According to harmonic transition-state theory on r2SCAN+rVV10//rev-vdW-DF2, the reaction Si3H8* + Cl* → SiH3SiH2SiH2* + HCl* on Si-terminated C54-TiSi2(111) precovered with 10.3 Cl per nm² (1.36 nm² of surface per periodic cell) (remark: the same calculation in rev-vdW-DF2 missed its lab check on clean surfaces' barriers; the surface itself rearranges; the layer rearranges into a lower form than its reference; an adsorbed state may be short-lived; the layer has a lower arrangement that the search missed; the barrier may be too high, as the path starts above the reactants' lowest state; may include a further rebuilding of the surface) has a log10 kb (s⁻¹ per site, unit coverages) at 300 °C of -9.9.
At the harmonic transition-state theory on RPBE//rev-vdW-DF2 level, the surface reaction SiF₃CH₃(a) → CH₃(a) + SiF₃(a) on Si-terminated MnP-structured RhSi(011) (axes b < a < c) shows a log10 kb (s⁻¹ per site, unit coverages) at 300 °C of -8.0 and a log10 of the fraction of gas-phase collisions with the surface that lead to reaction at 300 °C of -21.4.